Simulation summary

At the PBEsol level, SrHf3P4 in R-3m shows a smallest principal value of the phonon-limited resistivity tensor at room temperature of 35.45 μΩ·cm, an electrical resistivity anisotropy ratio (max/min) of 1.74, a resistivity due to phonon scattering at 77 K, calculated with Ziman's formula of 7.10 μΩ·cm, a phonon-limited TCR at room temperature of 0.37 % per K, an electron momentum relaxation time at room temperature (Drude model) of 9.7 fs and a plasma frequency (PBEsol) of 3.49 eV.
According to PBEsol, hexagonal Cu2I2KSr2 in P-6m2 has a smallest principal value of the phonon-limited resistivity tensor at room temperature of 18.83 μΩ·cm, an electrical resistivity anisotropy ratio (max/min) of 39.42 and a 300 K nanowire resistivity for a square cross section 8 nm on a side of 35.7 μΩ·cm.
According to PBEsol, tetragonal HgPd2Zn in P4/mmm has a smallest principal value of the phonon-limited resistivity tensor at room temperature of 3.16 μΩ·cm, an electrical resistivity anisotropy ratio (max/min) of 1.60, a resistivity due to phonon scattering at 77 K, calculated with Ziman's formula of 0.81 μΩ·cm, a phonon-limited TCR at room temperature of 0.348 % per K, an electron momentum relaxation time at room temperature (Drude model) of 26.5 fs and a plasma frequency (PBEsol) of 6.63 eV.
According to PBEsol, trigonal K7RbSnZn in P3m1 has a smallest principal value of the phonon-limited resistivity tensor at room temperature of 8.31 μΩ·cm, an electrical resistivity anisotropy ratio (max/min) of 11.45, a resistivity due to phonon scattering at 77 K, calculated with Ziman's formula of 2.75 μΩ·cm, a phonon-limited TCR at room temperature of 0.339 % per K, an electron momentum relaxation time at room temperature (Drude model) of 41.3 fs and a plasma frequency (PBEsol) of 3.15 eV.
At the PBEsol level, hexagonal NbS2Sn in P-6m2 shows a smallest principal value of the phonon-limited resistivity tensor at room temperature of 19.17 μΩ·cm, an electrical resistivity anisotropy ratio (max/min) of 3.41, a resistivity due to phonon scattering at 77 K, calculated with Ziman's formula of 4.75 μΩ·cm, a phonon-limited TCR at room temperature of 0.36 % per K, an electron momentum relaxation time at room temperature (Drude model) of 10.6 fs and a plasma frequency (PBEsol) of 4.30 eV.
At the PBEsol level, tetragonal AgAl2Ir3Zn2 in P4/mmm shows a smallest principal value of the phonon-limited resistivity tensor at room temperature of 5.77 μΩ·cm, an electrical resistivity anisotropy ratio (max/min) of 1.25, a resistivity due to phonon scattering at 77 K, calculated with Ziman's formula of 1.06 μΩ·cm, a phonon-limited TCR at room temperature of 0.36 % per K, an electron momentum relaxation time at room temperature (Drude model) of 25.7 fs and a plasma frequency (PBEsol) of 5.55 eV.
According to PBEsol, hexagonal CdPd3Tl2 in P6/mmm has a smallest principal value of the phonon-limited resistivity tensor at room temperature of 5.85 μΩ·cm, an electrical resistivity anisotropy ratio (max/min) of 4.07 and a 300 K nanowire resistivity for a square cross section 8 nm on a side of 13.9 μΩ·cm.
At the r²SCAN level, rhombohedral LiPd in R-3m shows a smallest principal value of the phonon-limited resistivity tensor at room temperature of 2.30 μΩ·cm, an electrical resistivity anisotropy ratio (max/min) of 4.45, a phonon-limited resistivity at 77 K from the Ziman formula (r2SCAN) of 0.49 μΩ·cm, a phonon-limited (1/ρ)(dρ/dT) at room temperature from r2SCAN of 0.37 % per K, a Drude mean free time of electrons at room temperature from the r2SCAN functional of 40.7 fs and a r2SCAN plasma frequency of 6.22 eV.
At the PBEsol level, tetragonal Al2GaSc in P4/mmm shows a smallest principal value of the phonon-limited resistivity tensor at room temperature of 7.55 μΩ·cm, an electrical resistivity anisotropy ratio (max/min) of 1.13, a resistivity due to phonon scattering at 77 K, calculated with Ziman's formula of 0.84 μΩ·cm, a phonon-limited TCR at room temperature of 0.39 % per K, an electron momentum relaxation time at room temperature (Drude model) of 17.1 fs and a plasma frequency (PBEsol) of 5.91 eV.
According to r²SCAN, tetragonal Al2OsTc in P4/mmm has a smallest principal value of the phonon-limited resistivity tensor at room temperature of 16.05 μΩ·cm, an electrical resistivity anisotropy ratio (max/min) of 9.98, a phonon-limited resistivity at 77 K from the Ziman formula (r2SCAN) of 2.90 μΩ·cm, a phonon-limited (1/ρ)(dρ/dT) at room temperature from r2SCAN of 0.382 % per K, a Drude mean free time of electrons at room temperature from the r2SCAN functional of 14.6 fs and a r2SCAN plasma frequency of 3.83 eV.
According to PBEsol, KSc3Bi2Te2 in R-3m has a smallest principal value of the phonon-limited resistivity tensor at room temperature of 37.04 μΩ·cm, an electrical resistivity anisotropy ratio (max/min) of 14.70, a resistivity due to phonon scattering at 77 K, calculated with Ziman's formula of 8.76 μΩ·cm, a phonon-limited TCR at room temperature of 0.36 % per K, an electron momentum relaxation time at room temperature (Drude model) of 27.3 fs and a plasma frequency (PBEsol) of 1.83 eV.
According to PBEsol, tetragonal CdPd2Zn in I4/mmm has a smallest principal value of the phonon-limited resistivity tensor at room temperature of 2.37 μΩ·cm, an electrical resistivity anisotropy ratio (max/min) of 1.94, a resistivity due to phonon scattering at 77 K, calculated with Ziman's formula of 0.66 μΩ·cm, a phonon-limited TCR at room temperature of 0.35 % per K, an electron momentum relaxation time at room temperature (Drude model) of 27.3 fs and a plasma frequency (PBEsol) of 7.15 eV.
At the r²SCAN level, tetragonal CuGeMg in P4/nmm shows a smallest principal value of the phonon-limited resistivity tensor at room temperature of 7.67 μΩ·cm, an electrical resistivity anisotropy ratio (max/min) of 1.77, a phonon-limited resistivity at 77 K from the Ziman formula (r2SCAN) of 1.36 μΩ·cm, a phonon-limited (1/ρ)(dρ/dT) at room temperature from r2SCAN of 0.364 % per K, a Drude mean free time of electrons at room temperature from the r2SCAN functional of 15.1 fs and a r2SCAN plasma frequency of 6.00 eV.
At the PBEsol level, Hf2NiP in Amm2 shows a smallest principal value of the phonon-limited resistivity tensor at room temperature of 32.90 μΩ·cm, an electrical resistivity anisotropy ratio (max/min) of 3.14, a resistivity due to phonon scattering at 77 K, calculated with Ziman's formula of 9.89 μΩ·cm, a phonon-limited TCR at room temperature of 0.35 % per K, an electron momentum relaxation time at room temperature (Drude model) of 8.2 fs and a plasma frequency (PBEsol) of 3.34 eV.
At the PBEsol level, RhIrAl2 in P4/mmm shows a smallest principal value of the phonon-limited resistivity tensor at room temperature of 5.20 μΩ·cm, an electrical resistivity anisotropy ratio (max/min) of 1.05 and a 300 K nanowire resistivity for a square cross section 8 nm on a side of 36.7 μΩ·cm.
According to PBEsol, tetragonal Ni2Si2Zr in I4/mmm has a smallest principal value of the phonon-limited resistivity tensor at room temperature of 8.51 μΩ·cm, an electrical resistivity anisotropy ratio (max/min) of 1.79 and a 300 K nanowire resistivity for a square cross section 8 nm on a side of 16.6 μΩ·cm.